First-principles data

Q: What does rev-vdW-DF2 give for AlH(CH3)2* dissociation to Al(CH3)2* and H* on the Al/Rh-terminated RhAl(110) surface with 15.8 preadsorbed Rh atoms per nm² (in-plane cell area 1.01 nm²) (remark: this method missed its lab check on clean surfaces' barriers; an adsorbed state may be short-lived; the top lies below the separated reactants or products)?
A: The ETS − E(separately adsorbed products) is -0.07 eV.

Task: estimate the r2SCAN+rVV10 result for layered hexagonal (held flat) Al0.75Sc0.25N with O on 6.25% of anion sites and compensating vacancies on 2.08% of cation sites (in-plane cell vectors of the wurtzite phase's (0001) plane scaled by +2% biaxial strain, one special quasi-random Al35Sc12N45O3 cell).
Answer: mean atomic charge of Al from Bader analysis 2.52 e, mean atomic charge of Sc from Bader analysis 1.88 e, mean atomic charge of N from Bader analysis -2.35 e and mean atomic charge of O from Bader analysis -1.62 e

Q: What does optB88-vdW//rev-vdW-DF2 give for SiH3N(CH3)2 adsorbed on Si-terminated TaSi2(10-12) precovered with 7.9 CH3 per nm² (1.53 nm² cell) (remark: the same calculation in rev-vdW-DF2 missed its lab check on clean surfaces; the surface itself rearranges; an adsorbed state may be short-lived; it may split as it lands; the layer has a lower arrangement that the search missed)?
A: The binding energy to the surface (negative if bound) is -0.62 eV.

Q: What does PBEsol ΔSCF on r2SCAN geometries give for a Hf atom (bonded to 6 O at 2.04 to 2.23 Å; 2.1 Å from the defect's centre; 3.2 Å into the monoclinic HfO2(010) from the electrode's outer plane) at an O vacancy (4.4 Å into the monoclinic HfO2(010) from the electrode's outer plane) in a stack of monoclinic HfO2(010) sandwiched between Mo(110) electrodes with 5.6 additional O atoms/nm² (remark: atoms' shifts narrowly missed their lab check; one small model of the interface; the oxide's binding energies are probably too high)?
A: The Fermi-referenced Hf 4f binding energy of the solid minus the vacuum-referenced value for HfF4 gas is -9.29 eV.